DFT results

Mg substituting for one Si atom at a depth of 3.1 Å in Si-terminated C54 TiSi2(111), a < b < c setting by RPBE on rescaled rev-vdW-DF2 geometries (remark: the same calculation in rev-vdW-DF2 missed its lab check on pure metals; the clean surface is partly reconstructed) => substitutional formation energy E_form (Mg supplied by solid magnesium, Si removed to solid silicon) 1.17 eV, energy of segregation from the corresponding site 4.4 Å deep to this site (negative if favorable) -0.19 eV
Al/Rh-terminated RhAl(110) with one Al atom 2.2 Å below the surface replaced by C, C moves off-site on relaxation by BEEF-vdW on rescaled rev-vdW-DF2 geometries (remark: the same calculation in rev-vdW-DF2 missed its lab check on pure metals; run without spin, though it may be magnetic) => C-on-Al formation energy E_form (chemical potentials: gas-phase CH4 − 2 H2 for C, elemental solid for Al) 5.59 eV, energy of segregation from the corresponding site 4.3 Å deep to this site (negative if favorable) -0.87 eV
In-substituted Rh(111) (one host atom replaced in the top layer) by BEEF-vdW on rescaled rev-vdW-DF2 geometries (remark: the same calculation in rev-vdW-DF2 missed its lab check on pure metals) => substitution energy of In for Rh (In referenced to gas-phase InH3 minus 3/2 H2, Rh to solid Rh) -3.52 eV, energy of segregation from the corresponding site 4.3 Å deep to this site (negative if favorable) -1.35 eV
Mo_Ir in Ir(111) (site depth 2.2 Å) by rev-vdW-DF2 (remark: this method missed its lab check on pure metals) => substitutional formation energy E_form (Mo supplied by solid molybdenum, Ir removed to solid iridium) -1.72 eV, energy of segregation from the corresponding site 4.4 Å deep to this site (negative if favorable) -0.44 eV
Ir_Co in CoSi2(111) (Si-terminated, site depth 0.7 Å) by RPBE on rescaled rev-vdW-DF2 geometries (remark: the same calculation in rev-vdW-DF2 missed its lab check on pure metals; the thin clean slab is slightly more stable with its upper planes slid) => Ir-for-Co substitutional energy E_subst (reference states: pure solid Ir, pure ferromagnetic solid Co) -0.34 eV, energy of segregation from the corresponding site 3.8 Å deep to this site (negative if favorable) -0.34 eV
one ruthenium atom incorporated on the silicon sublattice of NiSi at 0.3 Å below the Ni/Si-terminated (111) face, axis convention b < a < c, Ru relaxes away from the substitutional site by r2SCAN+rVV10 on rescaled rev-vdW-DF2 geometries (remark: the same calculation in rev-vdW-DF2 missed its lab check on pure metals; a host atom moved far off its site) => substitutional formation energy E_form (Ru supplied by solid ruthenium, Si removed to solid silicon) 1.58 eV, energy of segregation from the corresponding site 4.9 Å deep to this site (negative if favorable) -0.97 eV
Pt_Ni in NiSi2(111) (Si-terminated, site depth 3.8 Å) by BEEF-vdW on rescaled rev-vdW-DF2 geometries (remark: the same calculation in rev-vdW-DF2 missed its lab check on pure metals) => Pt-for-Ni substitutional energy E_subst (reference states: pure solid Pt, pure ferromagnetic solid Ni) 0.06 eV
W-substituted Nb(110) (one host atom replaced in the top layer) by r2SCAN+rVV10 on rescaled rev-vdW-DF2 geometries (remark: the same calculation in rev-vdW-DF2 missed its lab check on pure metals) => substitutional formation energy E_form (W supplied by solid tungsten, Nb removed to solid niobium) 0.51 eV, energy of segregation from the corresponding site 4.6 Å deep to this site (negative if favorable) 0.61 eV
Ta_Zr in ZrSi2(021) (Si-terminated, site depth 4.3 Å), axes c < a < b by rev-vdW-DF2 (remark: this method missed its lab check on pure metals) => substitutional formation energy E_form (Ta supplied by solid tantalum, Zr removed to solid zirconium) 1.08 eV, energy of segregation from the corresponding site 4.6 Å deep to this site (negative if favorable) -0.02 eV
P_Ir in IrSi(011) (Si-terminated, site depth 3.5 Å), indices refer to a cell with b < a < c by rev-vdW-DF2 (remark: this method missed its lab check on pure metals; a whole plane shifted sideways, so it may depend on the slab's size) => substitution energy of P for Ir (P referenced to gas-phase PH3 minus 3/2 H2, Ir to solid Ir) 1.45 eV
single C_Si defect 5.1 Å beneath the Si-terminated PtSi(011) surface, axis convention b < a < c, C relaxes away from the substitutional site by BEEF-vdW on rescaled rev-vdW-DF2 geometries (remark: the same calculation in rev-vdW-DF2 missed its lab check on pure metals) => C-on-Si formation energy E_form (chemical potentials: gas-phase CH4 − 2 H2 for C, elemental solid for Si) 4.69 eV
W_Ru in RuAl(100) (Al-terminated, site depth 4.3 Å) by BEEF-vdW on rescaled rev-vdW-DF2 geometries (remark: the same calculation in rev-vdW-DF2 missed its lab check on pure metals) => substitutional formation energy E_form (W supplied by solid tungsten, Ru removed to solid ruthenium) 1.34 eV
single Ta_Al defect 5.3 Å beneath the Al-terminated Al3Ta(110) surface by BEEF-vdW on rescaled rev-vdW-DF2 geometries (remark: the same calculation in rev-vdW-DF2 missed its lab check on pure metals) => substitutional formation energy E_form (Ta supplied by solid tantalum, Al removed to solid aluminum) 1.39 eV
one antimony atom incorporated on the scandium sublattice of Al3Sc at 2.6 Å below the Al/Sc-terminated (111) face, Sb moves off-site on relaxation by BEEF-vdW on rescaled rev-vdW-DF2 geometries (remark: the same calculation in rev-vdW-DF2 missed its lab check on pure metals) => substitution energy of Sb for Sc (Sb referenced to gas-phase SbH3 minus 3/2 H2, Sc to solid Sc) 1.42 eV, energy of segregation from the corresponding site 4.9 Å deep to this site (negative if favorable) -1.05 eV
W in place of one Al atom in the top plane of the Al-terminated Al3Ti(110) surface by r2SCAN+rVV10 on rescaled rev-vdW-DF2 geometries (remark: the same calculation in rev-vdW-DF2 missed its lab check on pure metals) => substitutional formation energy E_form (W supplied by solid tungsten, Al removed to solid aluminum) 2.70 eV, energy of segregation from the corresponding site 5.4 Å deep to this site (negative if favorable) 1.11 eV
one silver atom incorporated on the silicon sublattice of CoSi at 4.4 Å below the Co/Si-terminated (100) face by r2SCAN+rVV10 on rescaled rev-vdW-DF2 geometries (remark: the same calculation in rev-vdW-DF2 missed its lab check on pure metals; the slab may have a lower magnetic state; the clean slab may be magnetic) => substitutional formation energy E_form (Ag supplied by solid silver, Si removed to solid silicon) 3.43 eV
Ti-site W in amorphous Ti35Al15N50, unweighted average over sites by RPBE on r2SCAN geometries (remark: not checked against measurements; a learned potential made the glass) => substitution energy relative to bulk W and bulk Ti 2.65 eV
Pt in place of one Ru atom 2.3 Å below the stepped Ru(10-15) surface by rev-vdW-DF2 (remark: this method missed its lab check on pure metals) => substitutional formation energy E_form (Pt supplied by solid platinum, Ru removed to solid ruthenium) 0.20 eV, energy of segregation from the corresponding site 3.9 Å deep to this site (negative if favorable) 0.22 eV
S_Mo in Mo(100) (site depth 1.4 Å), S moves off-site on relaxation by RPBE on rescaled rev-vdW-DF2 geometries (remark: the same calculation in rev-vdW-DF2 missed its lab check on pure metals; metastable, as a structure with a displaced host atom lies over 1 eV lower) => E_f(S_Mo) referenced to H2S(g) − H2(g) and solid Mo 1.14 eV, energy of segregation from the corresponding site 4.6 Å deep to this site (negative if favorable) -1.05 eV
substitutional Ga at the W site 5.1 Å below the Si-terminated (112) surface of tetragonal WSi2 by rev-vdW-DF2 (remark: this method missed its lab check on pure metals) => substitution energy of Ga for W (Ga referenced to gas-phase GaH3 minus 3/2 H2, W to solid W) 1.66 eV
P in place of one Al atom in the top plane of the Al-terminated NiAl(100) surface by RPBE on rescaled rev-vdW-DF2 geometries (remark: the same calculation in rev-vdW-DF2 missed its lab check on pure metals; the clean slab may be magnetic; metastable, as the impurity lies lower away from the site) => substitution energy of P for Al (P referenced to gas-phase PH3 minus 3/2 H2, Al to solid Al) 0.07 eV
substitutional O at a lattice site 4.0 Å below the ferromagnetic Ni(111) surface, O moves off-site on relaxation by r2SCAN+rVV10 on rescaled rev-vdW-DF2 geometries (remark: the same calculation in rev-vdW-DF2 missed its lab check on pure metals) => substitutional formation energy (O from H2O(g) − H2(g), Ni to ferromagnetic solid Ni) 3.01 eV
one Sn-for-Al substitution 4.7 Å deep in θ-CuAl2(001) with Al termination by BEEF-vdW on rescaled rev-vdW-DF2 geometries (remark: the same calculation in rev-vdW-DF2 missed its lab check on pure metals) => substitution energy E_sub (Sn from solid α-Sn, Al to solid Al) 0.80 eV
Ge in place of one Pt atom in the top plane of the Pt(111) surface by rev-vdW-DF2 (remark: this method missed its lab check on pure metals) => substitutional formation energy E_form (Ge supplied by solid germanium, Pt removed to solid platinum) -1.38 eV, energy of segregation from the corresponding site 4.6 Å deep to this site (negative if favorable) -0.57 eV